DFT (PBEsol) predicts that RhZn7 in Fm-3m, No. 225 has a room-temperature resistivity of 13.4 μΩ cm.
r2SCAN meta-GGA gives Ba4P2IBr in P2/m, No. 10 an a-axis lattice constant of 8.195 Å, a b lattice parameter of 4.732 Å, a cell parameter along the c axis of 8.565 Å, a density of 4.316 g/cc, an average nearest-neighbor distance of 3.299 Å and a ∠(a, c) of the conventional cell of 108.6 degrees.